Computed values

HSE06-D3(BJ)//r2SCAN+rVV10 with a ωB97M-V cluster correction run on 4H-SiC(0001), with one H on each top Si atom, reaction Si-H* + Si2Cl6 → Si-Si(SiCl3)Cl2* + HCl (ligand exchange on a hydrogen-ended surface; SiCl3 = trichlorosilyl), calculated in a cell of 0.98 square nanometers (remark: not checked against measurements; on the hexagonally stacked one of this polytype's two terraces) finished: activation barrier (from the adsorbed state) = 3.82 eV, transition-state energy (relative to the separated reactants) = 3.24 eV, reverse barrier (from the adsorbed products) = 2.55 eV, overall barrier (largest rise from any state to a later one, desorption included) = 3.82 eV
r2SCAN+rVV10 run on amorphous SiOCN (hydrogen content 11 at.%, cell composition Si40O40N18C10H14), reaction Si-N + H2 → Si-H + H-N of one molecule with one Si-N bond, for a single 1.75 Å bond selected for a low-lying final state, target Si attached to 2 O and 2 N, leaving N 3-fold coordinated by Si at 125° and 126° to the bond (remark: this method missed its lab check on reaction energies; the glass is a bond-switching model) finished: free energy of reaction (each gas at 1 bar, 25 °C) = 0.30 eV, free energy of reaction (each gas at 1 bar, 400 °C) = 0.78 eV, free energy of reaction (each gas at 1 bar, 900 °C) = 1.43 eV
r2SCAN-D4//PBE0-D3(BJ) run on the gas-phase reaction GaH2(CF3) → GaH(CF3) + H (remark: not checked against measurements) finished: bond dissociation enthalpy at 298 K = 326.2 kJ/mol
B2GP-PLYP-D3(BJ)//ωB97X-D3(BJ) run on fragmentation of an isolated Rh(C2H4)(CO) molecule into Rh(CO)⁻ and C2H4 upon electron attachment (remark: not checked against measurements) finished: thermochemical threshold energy at 0 K = -0.20 eV
DFT-PBEsol run on C-for-Si substitution at the Σ11 (113)[1-10] symmetric tilt grain boundary in cubic fluorite-type CoSi2, solute concentration at the boundary of 1 atom/0.94 nm² (remark: not checked against measurements; the fracture surfaces are metastable) finished: Rice-Wang change in the work of separation per solute atom (negative if embrittling) (solute at its most stable site on either fracture surface) = -0.41 eV
r2SCAN+rVV10 run on clean TiN(100), reaction Ru(chd)(CO)3 → Ru(chd)(CO)2* + CO* (Ru(chd)(CO)3 = tricarbonyl(1,3-cyclohexadiene)ruthenium), cell footprint 1.16 nm² (remark: this method missed its lab check on barriers) finished: activation barrier (from the adsorbed state) = 0.68 eV, transition-state energy (relative to the separated reactants) = -0.93 eV
r2SCAN + transition-state theory with a kT/h prefactor run on a regular O atom near the interface of amorphous HfO2 on amorphous InGa3Zn2O8, 0.1 Å into the amorphous HfO2 from interface 2, total charge +1, reaction: O-H → H on another O, sought towards the channel's middle (remark: one path at one site in one model; not checked against measurements) finished: log10 of the zero-point-corrected reverse rate per second (at 125 °C) = 7.4, log10 of the zero-point-corrected reverse rate per second (at 400 °C) = 9.9
ωB97M-V//ωB97X-D3(BJ) run on gaseous CFCl, name: chlorofluoromethylene (remark: not checked against measurements) finished: vertical electron affinity = 0.49 eV, anion vertical detachment energy = 1.55 eV
HSE06 ΔSCF on r2SCAN geometries run on alpha-quartz silicon dioxide (P3221, No. 154), Au atom occupying a Si lattice site (Au_Si), charge -3, atom: O with 1 Si at 1.54 Å, 2.6 Å from the defect (remark: such values missed their lab check) finished: core-level O 1s binding-energy shift (relative to the perfect crystal) = -6.41 eV
DFT-r2SCAN run on amorphous In-Ga oxide (In:Ga = 2:1), Ga atom (bonded to 6 O; 3.63 Å from the defect) at an O vacancy holding one H (charge +1; as H on metal; the missing O was bonded to 2 In and 1 Ga; nearest metals In at 2.0 Å, In at 2.1 Å, Ga at 2.8 Å, In at 3.1 Å and Ga at 3.2 Å) (remark: not checked against measurements; a learned potential made the glass; includes a lasting rearrangement of the glass; without the cell's charged background, about 0.2 eV higher per unit of positive charge; with the core hole its sign may differ) finished: initial-state Ga 1s binding-energy shift (relative to its element's mean in the defect-free film) = -0.31 eV, initial-state Ga 1s binding-energy shift (relative to the same atom without the defect) = 0.00 eV
CCSD(T)//ωB97X-D3(BJ) run on reaction MoOClI(g) → MoOI(g) + Cl(g) (remark: not checked against measurements; some of this molecule's thresholds have a large triples correction) finished: bond dissociation energy at 0 K = 4.41 eV
DFT-r2SCAN run on InGaZnO4 in the amorphous phase, O atom (bonded to 4 Zn; 3.41 Å from the defect) at an O vacancy (charge 0; the missing O was bonded to 2 Ga and 1 Zn; nearest metals In at 2.1 Å, Zn at 2.1 Å, Ga at 2.2 Å, Ga at 2.9 Å and In at 3.2 Å) (remark: such values missed their lab check; a learned potential made the glass) finished: quadrupole coupling C_Q of ¹⁷O = 1.85 MHz, field-gradient asymmetry η = 0.33
DFT-r2SCAN run on a-InGaZnO (In:Ga:Zn = 10:1:1), In atom (with a share of the trapped electrons; neighbours O at 2.12, 2.18, 2.31 and 2.33 Å; nearest metal In at 3.03 Å; 3.92 Å from the defect) at interstitial H (charge -1; as a hydroxyl; nearest metals In at 2.6 Å, In at 2.6 Å, In at 2.8 Å, In at 2.9 Å and In at 3.0 Å) (remark: a learned potential made the glass; it may ionize in a larger cell; metals trap two of the electrons, and in HSE06 such forms are almost never as stable as charge +1; includes a lasting rearrangement of the glass) finished: gain of s electrons in the atom's sphere (relative to the same atom without the defect) = 0.14
r2SCAN + T-matrix and Boltzmann transport run on zinc-blende gallium(III) arsenide, Zr atom occupying a Ga lattice site (Zr_Ga), q = +1, n_def = 1 × 10²⁰ cm⁻³, no scattering by free carriers (remark: this method missed its lab check on dopants that give free carriers; the defect's scattering is probably a little low) finished: lattice thermal conductivity at 300 K (free paths limited by boundaries to 20 nm) = 5.50 W/(m K), lattice thermal conductivity at 300 K (free paths limited by boundaries to 100 nm) = 10.5 W/(m K), lattice thermal conductivity at 300 K (free paths limited by boundaries to 1000 nm) = 17.2 W/(m K)
r2SCAN + Boltzmann transport with a constant relaxation time run on rock-salt hafnium monocarbide, r2SCAN-relaxed structure (remark: this method missed its lab check on Hall coefficients for a constant mean free path; the mean Hall coefficient's sign depends on the scattering that is assumed) finished: ordinary weak-field Hall coefficient at 295 K (negative if electron-like) = -1.56 ×10⁻¹⁰ m³/C
ωB97M-V/SMD//B3LYP-D4 with no outer waters run on aqueous [Fe(NH3)4(H2O)2]³⁺, octahedral, sextet finished: HOMO energy = -10.913 eV, LUMO energy (may be a diffuse state) = -2.064 eV, continuum solvation energy = -1832.4 kJ/mol, dipole moment (about the center of mass) = 1.65 D